Q: What does HSE give for Co6Ga2Al (space group C2/m, monoclinic) (remark: doubtful: it includes the strain energy of another functional's geometry)?
A: The formation enthalpy is -0.3 eV atom⁻¹.

Task: estimate the OFR2 result for Cu2HfSSe2 (space group C2/m, monoclinic).
Answer: formation enthalpy -0.9 eV atom⁻¹

Task: estimate the r²SCAN+D3(BJ) result for TaPt4S7Se3 (space group P3m1, trigonal).
Answer: formation enthalpy -0.6 eV atom⁻¹

Q: What does rev-vdW-DF2 give for Hf2MoSe2Te4 (space group P3m1)?
A: The formation enthalpy is -0.5 eV atom⁻¹.

Task: estimate the HSE result for Ge8H24N6NiO4 (space group P-1, triclinic) (remark: doubtful: it includes the strain energy of another functional's geometry).
Answer: formation enthalpy -0.1 eV atom⁻¹

Task: estimate the r²SCAN+D3(BJ) result for BrI (space group Cmcm) (started as Cmc21).
Answer: formation enthalpy -0.3 eV atom⁻¹
In experiments on BrI (Cmc21), the formation enthalpy is -10.5 kJ/mol, or -0.0544 eV/atom (298 K).

Q: What does r²SCAN give for In6AlGaSb8 (space group Amm2, orthorhombic)?
A: The formation enthalpy is -0.2 eV atom⁻¹.

Q: What does GGA-PBEsol give for NaSrHfNbO6 (space group F-43m)?
A: The formation enthalpy is -3.0 eV atom⁻¹.

Task: estimate the PET-OMat-S (machine-learned potential) result for MoFe8 (space group I4/mmm, tetragonal).
Answer: formation enthalpy 0.1 eV atom⁻¹

Task: estimate the LDA result for CoNi5Al (space group I4mm, tetragonal) (remark: doubtful: it includes the strain energy of another functional's geometry).
Answer: formation enthalpy -0.1 eV atom⁻¹

Task: estimate the PET-OMat-S (machine-learned potential) result for Fe8MnNi (space group P3m1, trigonal).
Answer: formation enthalpy 0.0 eV atom⁻¹

Q: What does WC give for TiW2Ge2 (space group P4/mbm, tetragonal) (remark: doubtful: it includes the strain energy of another functional's geometry)?
A: The formation enthalpy is 0.0 eV atom⁻¹.

Task: estimate the GGA-PBEsol result for PuOs2 (space group P63/mmc).
Answer: formation enthalpy -0.2 eV atom⁻¹

Task: estimate the optB88-vdW result for Ba2AgAu4Sb3 (space group P-4m2, tetragonal) (remark: doubtful: it includes the strain energy of another functional's geometry).
Answer: formation enthalpy -0.6 eV atom⁻¹

Task: estimate the PET-OMat-S (machine-learned potential) result for Sn3Sc6Te11Se (space group Cm, monoclinic) (remark: doubtful: it includes the strain energy of another functional's geometry).
Answer: formation enthalpy -0.9 eV atom⁻¹

Q: What does GGA-PBEsol give for AgAl3As2Se2 (space group P-4m2, tetragonal)?
A: The formation enthalpy is -0.5 eV atom⁻¹.

Q: What does GGA-PBEsol give for NaAgBaCrV2O8 (space group P3m1) (remark: doubtful)?
A: The formation enthalpy is -2.2 eV atom⁻¹.

Q: What does r²SCAN+rVV10 give for C18H19I2FeN6O3S2 (space group Cc, monoclinic) (remark: doubtful: the run may have ended in a false, metastable or unconverged electronic or spin state)?
A: The formation enthalpy is -0.2 eV atom⁻¹.

Q: What does SevenNet-l3i5 (machine-learned potential) give for Sr2BiSbO6 (space group C2/m, monoclinic)?
A: The formation enthalpy is -2.1 eV atom⁻¹.

Task: estimate the PET-MAD-S 1.6 (machine-learned potential) result for Sr2Ag3GaSn4 (space group P-4m2, tetragonal).
Answer: formation enthalpy -0.4 eV atom⁻¹

Task: estimate the r²SCAN result for RbCdBiBr6 (space group P312, trigonal).
Answer: formation enthalpy -1.3 eV atom⁻¹

Q: What does SevenNet-0 (machine-learned potential) give for La2NiAs (space group Pnma, orthorhombic)?
A: The formation enthalpy is -0.9 eV atom⁻¹.

Task: estimate the LAK result for Pd5Bi (space group Cmme) (remark: doubtful: it includes the strain energy of another functional's geometry).
Answer: formation enthalpy -0.1 eV atom⁻¹

Task: estimate the GGA-PBEsol result for HgIrLi2 (space group I4/mmm, tetragonal).
Answer: formation enthalpy -0.1 eV atom⁻¹

Q: What does r²SCAN+rVV10 give for ScGe3BiTe6 (space group R3m)?
A: The formation enthalpy is -0.4 eV atom⁻¹.

Q: What does MS1 give for Sc3TlO (space group Pm-3m, cubic)?
A: The formation enthalpy is -1.5 eV atom⁻¹.

Task: estimate the GGA-PBEsol result for V6NiGe (space group Pm-3, cubic).
Answer: formation enthalpy -0.2 eV atom⁻¹

Task: estimate the LDA result for AgAu3Ge (space group C2/c, monoclinic) (remark: doubtful: it includes the strain energy of another functional's geometry).
Answer: formation enthalpy 0.0 eV atom⁻¹

Q: What does optB88-vdW give for LaGaSe2 (space group Cm, monoclinic)?
A: The formation enthalpy is -1.5 eV atom⁻¹.

Task: estimate the MS-B86bl result for SnGe5SeTe5 (space group Cm) (remark: doubtful: it includes the strain energy of another functional's geometry).
Answer: formation enthalpy -0.1 eV atom⁻¹

Task: estimate the r²SCAN result for La4PTe3 (space group I4/mmm, tetragonal).
Answer: formation enthalpy -1.8 eV atom⁻¹

Task: estimate the SCAN result for W2CoNi2Si4 (space group P3m1, trigonal) (remark: doubtful: it includes the strain energy of another functional's geometry).
Answer: formation enthalpy 0.0 eV atom⁻¹